Computed values

Fe₆Mn in C2/m was studied in PET-OMat-S (machine-learned potential), where its bulk elastic modulus equals 151 GPa. Within DFT-LDA, an ultrathin sheet of ordered W₀.₅Mo₀.₅Se₁.₇₅Te₀.₂₅ in Pm (1 layer thick) (remark: doubtful) is found to have an EA of 4.04 eV. ordered Sn₀.₅Si₀.₅O₂ in C222₁ was studied in PBE+D3, where its computed Eg^dir equals 3.084 eV. Within RPBE, the (111) face of antifluorite Mg₂Si (14.6-Å-thick slab) (remark: doubtful: it includes the strain energy of another functional's geometry) is found to have a γ_surf of 0.54 J m-2.